Simulation summary

The nearest metal to an H on metal at interstitial H (charge -1) in amorphous phase of In-Ga-Zn-O with 4:1:1 cation stoichiometry was studied in HSE06 ΔSCF on r2SCAN geometries (remark: not checked against measurements; a learned potential made the glass; some sites include a lasting rearrangement of the glass; most sites probably have a lower form), where its scatter (1σ) of the core-level Zn 2p binding-energy shift (over 10 sites where that is Zn) equals 0.21 eV.

Within r2SCAN + harmonic transition-state theory, an O vacancy near the interface of HfSiO4 on Si(001) (0.4 Å into the amorphous HfSiO4 from interface 1, the upper (001) face of Si against HfSiO4, total charge 0, reaction: the O vacancy + H2 → 2 H on its cations) (remark: one path at one site in one model; only H's modes are counted; no tunnelling; not checked against measurements) is found to have a kinetic isotope effect on the forward rate, hydrogen over deuterium (at 125 °C) of 2.8, a kinetic isotope effect on the forward rate, hydrogen over deuterium (at 400 °C) of 2.3, a kinetic isotope effect on the reverse rate, hydrogen over deuterium (at 125 °C) of 1.7 and a kinetic isotope effect on the reverse rate, hydrogen over deuterium (at 400 °C) of 1.6.

Within r2SCAN meta-GGA, an In atom (bonded to 5 O; to 6 O without the defect; 2.80 Å from the defect) at an O vacancy holding one H (charge -1; as H on metal; the missing O was bonded to 3 In and 1 Ga; nearest metals In at 1.8 Å, Ga at 1.9 Å, In at 2.4 Å, In at 2.8 Å and In at 3.4 Å) in amorphous phase of In-Ga-Zn-O with 10:1:1 cation stoichiometry (remark: such values missed their lab check, which had only other elements; a learned potential made the glass; it may ionize in a larger cell; metals trap two of the electrons, and in HSE06 such forms are almost never as stable as charge +1) is found to have a quadrupole coupling C_Q of ¹¹⁵In of 310 MHz and a field-gradient asymmetry η of 0.30.

The band of the symmetric B-H stretch of BH2 bonded to Si and Sn (one mode per cell) at the reacting site after the step BH3(g) → BH2* + H* (at the two atoms of one dimer (bare Si and bare Sn)) on (2×1) reconstruction of clean Si(001) (in-plane cell area of 2.4 nm²) was studied in DFT (PBEsol) (remark: not checked against measurements; the product may have lower forms; rough, from few k-points), where its infrared intensity (per cell, summed over both in-plane directions) equals 0.0 km/mol.

The reaction Si-N + HBr → Si-Br + H-N of one molecule with one Si-N bond in silicon-rich hydrogenated amorphous silicon nitride (SiN:H) with 13% H (modelled as Si52N56H16) (mean over 3 typical bonds) was studied in r2SCAN on r2SCAN+rVV10 geometries (remark: the same calculation in r2SCAN+rVV10 missed its lab check on reaction energies; the glass is a bond-switching model; many such bonds gave no path; at some sites the attacked bond doesn't fully break), where its reaction energy (from the free gas and the empty glass, negative if favourable) equals 0.55 eV.

Within LAK on r2SCAN geometries, an O atom (bonded to 4 In; 3.47 Å from the defect) at an O vacancy with one H 2.5 Å away (charge -1; as H on metal; the missing O was bonded to 3 In and 1 Zn; the metals nearest to the vacant site are In at 1.6 Å, In at 1.8 Å, Zn at 2.7 Å, In at 2.7 Å and In at 3.3 Å) in amorphous phase of In-Ga-Zn-O with 5:1:3 cation stoichiometry (remark: such values missed their lab check; a learned potential made the glass; metals trap two of the electrons, and in HSE06 such forms are almost never as stable as charge +1) is found to have a quadrupole coupling C_Q of ¹⁷O of 3.54 MHz.

Within LAK, Ti substituting for Hf in a Ti₃AlC(001)/monoclinic HfO₂(001)/Ti₃AlC(001) stack (monoclinic HfO₂ region, 8.4 Å away from the last atomic plane of the electrode at interface 2, bonded to 7×O, 7.5×10¹³ cm⁻²) (remark: one site in one model; far spins add noise; not checked against measurements) is found to have a formation energy at the electrode's Fermi level (against hcp Ti and hcp Hf) of 1.01 eV.

Within RPBE on r2SCAN geometries, vacancy-mediated Fe diffusion in rhenium (Re) in #194 (substitutional on the Re site, paired with V_Re) (remark: the same calculation in r2SCAN missed its lab check on differences between solutes) is found to have an activation energy of diffusion with equilibrium vacancies of 4.60 eV and an activation energy of diffusion at a fixed vacancy concentration of 1.47 eV.

Within optB88-vdW//rev-vdW-DF2, the dissociation of adsorbed O₃ into adsorbed O₂ and O on Cl-precovered Ru(0001) (5.9 Cl atoms per nm²) (in-plane cell area 1.02 nm²) (remark: not checked against measurements; an adsorbed state may be short-lived; it may split as it lands) is found to have a reaction energy (each species adsorbed separately) of -2.88 eV.

the reaction HfCp2(NH)Cl2* → HfCp2Cl2* + NH* on Hf/N-terminated HfN(100) was studied in optB88-vdW//rev-vdW-DF2 (remark: the same calculation in rev-vdW-DF2 missed its lab check; only an estimate, as no saddle converged), where its activation barrier from the adsorbed reactant equals 2.82 eV.

An O atom (of a hydroxyl; neighbours In at 2.22 Å (which has 6 O), In at 2.25 Å (6 O), In at 2.37 Å (6 O); H at 0.983 Å; 0.98 Å from the defect) at interstitial H (charge +1; as a hydroxyl; nearest metals In at 2.7 Å, In at 2.8 Å, Zn at 2.8 Å, In at 2.9 Å and In at 3.1 Å) in amorphous indium zinc oxide with an atomic In:Zn ratio of 2:1 was studied in r2SCAN with a full core hole (remark: such values missed their lab check; a learned potential made the glass), where its shift of the onset of the O K-edge absorption (relative to the same atom without the defect) equals 1.78 eV and its shift of the centroid of the O K-edge absorption (relative to the same atom without the defect) equals 0.74 eV.

NaCl-type AlN with Fe substituting 8.33% of the cations (fully relaxed, single Al₄₄Fe₄N₄₈ SQS) was studied in r2SCAN+rVV10 (remark: an electronic state is unsure), where its mean Bader charge of Al equals 2.54 e, its mean Bader charge of Fe equals 1.54 e and its mean Bader charge of N equals -2.46 e.

Within r2SCAN ΔSCF on r2SCAN+rVV10 geometries, an O atom (in C4CrO4; bonded to C; one of 3 alike) of reacted Cr(CO)6 (split into C4CrO4 (on Ir), CO2 (with O from the slab, with no bond to the surface) and CO (on Ir)) on (2×2) phase of fcc-site O on Ir(111) at 1/4 ML coverage (0.98 nm⁻² coverage) (remark: its lab check passed, but had no case like this; other products may be lower) is found to have a core-level O 1s binding energy (from the Fermi level, calibrated to one measured line) of 532.05 eV.

the reaction SiCl3N(C(CH3)(NCH3))(CH3)* → Me-amd* + SiCl3* on Sc/Si-terminated ScSi(010) (axes c < a < b) (Me-amd: N,N'-dimethylacetamidinate) was studied in harmonic transition-state theory on rev-vdW-DF2 (remark: this method missed its lab check on barriers; only an estimate, as no saddle converged; a reactant or product has no intact minimum), where its log10 of the backward rate constant in s⁻¹ (300 °C, per site at unit coverages) equals -9.2.

Within r2SCAN ΔSCF on r2SCAN+rVV10 geometries, a surface Pd atom (bonded to H and 9 Pd; level with the adsorbate-free surface's top heavy atom; one of 3 alike) beside the adsorbed product of the step NH3 → NH2* + H* (NH3 dissociates at a bond to H) on bare Pd(111) (coverage 0.95 per nm²) (remark: the product may have lower forms) is found to have a core-level Pd 3d5/2 binding energy (from the Fermi level, calibrated to one measured line) of 335.06 eV, a core-level Pd 3d5/2 binding-energy shift (relative to the substrate's own line) of -0.03 eV, an initial-state part of the Pd 3d5/2 shift (relative to the substrate's own line) of -0.30 eV and a final-state (screening) part of the Pd 3d5/2 shift (relative to the substrate's own line) of 0.27 eV.

HF₂⁻ attack on a Ge(OH)₃-OGe(OH)₃ cluster representing GeO₂ with Ge–O bond rupture in aqueous medium (1 additional explicit water molecule(s), etchant 1 mol/L, associative pathway) was studied in ωB97M-V/SMD//B3LYP-D4 (remark: this method missed its lab check; with so few waters the separated reactants lie too high, so the etchant seems too reactive), where its electronic energy of the reactant complex relative to the separated reactants equals -73.3 kJ/mol, its electronic energy of the first transition state relative to the separated reactants (Ge-F forms) equals -56.8 kJ/mol, its electronic energy of the first intermediate relative to the separated reactants (adduct) equals -72.7 kJ/mol, its electronic energy of the second transition state relative to the separated reactants (H transfer) equals -66.2 kJ/mol, its electronic energy of the second intermediate relative to the separated reactants (adduct) equals -65.4 kJ/mol and its electronic energy of the third transition state relative to the separated reactants (Ge-O breaks) equals -55.1 kJ/mol.

gaseous OsF3 (name: osmium trifluoride) was studied in binary-encounter-Bethe (BEB) theory on G0W0 levels//ωB97X-D3(BJ) (remark: not checked against measurements), where its total electron-impact ionization cross section at 10 eV equals 0.00271 Å², its total electron-impact ionization cross section at 12 eV equals 0.204 Å², its total electron-impact ionization cross section at 15 eV equals 0.737 Å², its total electron-impact ionization cross section at 20 eV equals 2.24 Å², its total electron-impact ionization cross section at 30 eV equals 4.90 Å² and its total electron-impact ionization cross section at 50 eV equals 7.47 Å².

Within transition-state theory on r2SCAN+rVV10 with PBEsol's prefactor, a single Sb adatom at a B step (with a triangular microfacet) of Ti(0001) (remark: this method missed its lab check on barriers; the prefactor is assumed, and may be tenfold off) is found to have a rate per path of descending the step by a hop (25 °C) of 1.5e-05 s⁻¹, a rate per path of descending the step by a hop (100 °C) of 0.041 s⁻¹, a rate per path of descending the step by a hop (250 °C) of 340 s⁻¹ and a rate per path of descending the step by a hop (400 °C) of 50000 s⁻¹.

An O atom (bonded to 4 In; 2.79 Å from the defect) at an O vacancy with one H 2.5 Å away (charge -1; as H on metal; the missing O was bonded to 3 In; the metals nearest to the vacant site are In at 1.7 Å, In at 2.0 Å, In at 2.5 Å, In at 3.3 Å and In at 4.0 Å) in amorphous-phase In₂O₃ was studied in r2SCAN meta-GGA (remark: such values missed their lab check; a learned potential made the glass; it may ionize in a larger cell; metals trap two of the electrons, and in HSE06 such forms are almost never as stable as charge +1), where its quadrupole coupling C_Q of ¹⁷O equals -1.95 MHz and its field-gradient asymmetry η equals 0.77.

Within HSE06 ΔSCF, a Hf atom (bonded to 6 O at 2.07 to 2.26 Å and 1 Al at 3.10 Å; 2.1 Å from the defect's centre; 1.4 Å into the amorphous HfO2 from the interface) at an O vacancy (charge 0; 0.1 Å into the amorphous Al2O3 from the interface) in a stack of a-HfO₂ on a-Al₂O₃ (remark: atoms' shifts narrowly missed their lab check; one small model of the interface; a lower structure may be missing; the frozen core made Hf's shifts 21% too large in test molecules) is found to have a core-level Hf 4f binding-energy shift (relative to the mean line inside the amorphous HfO2 without the defect) of -0.31 eV.

SiH2Cl2 adsorbed on fluorinated rutile GeO2(110), with 5.6 terminal F and 5.6 bridging F per nm² (coverage 0.93 per nm², intact) was studied in rev-vdW-DF2//r2SCAN+rVV10 (remark: not checked against measurements; depends on the slab's thickness; at best metastable, as a reacted form is lower in r2SCAN+rVV10), where its adsorption energy (negative if bound) equals -0.31 eV.

Within optB86b-vdW on r2SCAN geometries, La on Ti's site in TiB2 in P6/mmm (remark: not checked against measurements; may not be converged with the cell's size) is found to have a solution energy (against bulk La and bulk Ti) of 7.11 eV.

Within HSE06 on r2SCAN+rVV10 geometries, zinc blende Al0.67Sc0.33N with Zn on 4.17% of the cation sites and Hf on 4.17% of the cation sites (stress-free, one quasi-random Al28Sc16Hf2Zn2N48 cell) (remark: not checked against measurements) is found to have an energy relative to the wurtzite phase of 119.4 meV per formula unit.

Within PBEsol on HSE06 geometries, the Si_Al-Zr_Al associate in α-aluminum(III) oxide (charge +1, spin 1/2, about C1 symmetry, nucleus: Zr with 6 O at 1.99 to 2.19 Å, part of the defect and with the most spin) (remark: this charge is never the stable one) is found to have a net spin on the atom (in its Voronoi cell) of 0.641 electrons.

Within r2SCAN + one-dimensional multiphonon theory with HSE06 coupling, a Cr_Al center in rhombohedral lanthanum aluminium oxide in #167 (total magnetic moment 2 μB for q = +1 and 3 μB for q = 0) (remark: the carrier changes its orbital on the way; from an extrapolated curve; depends on where the coupling is taken; such values missed their lab check badly, and real capture can be far faster) is found to have a direct multiphonon capture cross-section at 300 K (hole capture at charge 0) of 6.5e-16 cm².

Within HSE06-D3(BJ)//r2SCAN+rVV10, the ligand transfer F* + HBr → Br* + HF, which hands Br to a top Li atom (originally bonded to 5 F) on LiF(100) (1.18 nm² cell) (remark: r2SCAN+rVV10 missed its lab check on barriers; a lower path may exist; the saddle may be that of another motion) is found to have an activation barrier (from the adsorbed state) of 0.68 eV, a transition-state energy (relative to the separated reactants) of 0.29 eV and a reverse barrier (from the adsorbed products) of 0.60 eV.

Within LC-ωPBE-D3(BJ)/SMD//B3LYP-D4, Si-H bond oxidation by H₂O₂ in aqueous solution (Si cluster model Si(SiH₃)₃-H) (2 extra explicit H2O, [etchant] = 1 M, multistep oxidation pathway) (remark: this method missed its lab check; the change with temperature is unreliable) is found to have a log10 of the Eyring rate per bond in s⁻¹ (80 °C, 1 mol/L of etchant) of -12.3.

Within r2SCAN meta-GGA, a Ga atom (neighbours O at 1.82, 1.82, 1.89 and 1.93 Å; nearest metal Ga at 2.99 Å; 2.37 Å from the defect) at interstitial H (charge +1; as a hydroxyl; nearest metals Ga at 2.3 Å, Ga at 2.4 Å, Ga at 2.7 Å, Ga at 3.0 Å and Ga at 3.0 Å) in amorphous phase of In-Ga-Zn-O with 1:4:1 cation stoichiometry (remark: not checked against measurements; a learned potential made the glass; without the cell's charged background, about 0.2 eV higher per unit of positive charge; with the core hole its sign may differ) is found to have an initial-state Ga 1s binding-energy shift (relative to its element's mean in the defect-free film) of 0.33 eV and an initial-state Ga 1s binding-energy shift (relative to the same atom without the defect) of 0.33 eV.

Within HSE06//r2SCAN+rVV10, the reaction HCl(g) → HCl(surface, split or whole) on hydroxylated monoclinic ZrO₂ (001) surface with 7.5 bridging OH/nm², after uptake of 3.7 HCl/nm² (surface area of 1.07 nm² per cell) (remark: not checked against measurements) is found to have a mean reaction energy (from zero up to this coverage) of -1.18 eV and a mean reaction energy (from 1.9 per nm² up to this coverage) of -1.08 eV.

Within r2SCAN molecular dynamics, the recoil ejection of SiCl from the surface of (100)-oriented Si₀.₅Ge₀.₅ (2×1 surface reconstruction, termination of 1 Cl/dimer atom) (kick 25° from the outward normal at a random open azimuth to the group SiCl as a whole, which has 3 Si-Ge bonds to the surface and whose Si lies 2.03 Å below the highest atom, 1.22 nm² cell at 0 K, one trajectory after a recoil of 7.851 eV) is found to have a gain in potential energy (at 12.3 fs) of 1.12 eV, a gain in potential energy (at 26.2 fs) of 3.19 eV, a gain in potential energy (at 43.06 fs) of 4.69 eV, a gain in potential energy (at 63.68 fs) of 4.88 eV, a gain in potential energy (at 86.32 fs) of 5.32 eV and a gain in potential energy (at 109.57 fs) of 5.42 eV.

Within G0W0@ωB97X-D3(BJ)//ωB97X-D3(BJ), gaseous FeCpCl(CO)2 (name: dicarbonylchloro(cyclopentadienyl)iron) (remark: not checked against measurements) is found to have a binding energy of occupied level 1 (counted from the highest, with levels of like energy grouped) of 8.3 eV, a binding energy of occupied level 2 (counted from the highest, with levels of like energy grouped) of 8.9 eV, a binding energy of occupied level 3 (counted from the highest, with levels of like energy grouped) of 9.0 eV, a binding energy of occupied level 4 (counted from the highest, with levels of like energy grouped) of 10.1 eV, a binding energy of occupied level 5 (counted from the highest, with levels of like energy grouped) of 10.2 eV and a binding energy of occupied level 6 (counted from the highest, with levels of like energy grouped) of 10.3 eV.

Within LC-ωPBE-D3(BJ)/SMD//B3LYP-D4 with no outer waters and a literature proton hydration energy, the loss of H⁺ from [Cr(C₂H₆O₇P₂)(H₂O)₄]⁺ to give [Cr(C₂H₅O₇P₂)(H₂O)₄] in water (ligand, in any protonation state: 1-hydroxyethane-1,1-diphosphonate) (remark: the same calculation in ωB97M-V/SMD missed its lab check; the method's mean absolute error on like measurements is 4.1 log units) is found to have a pKa at 25 °C of 2.6.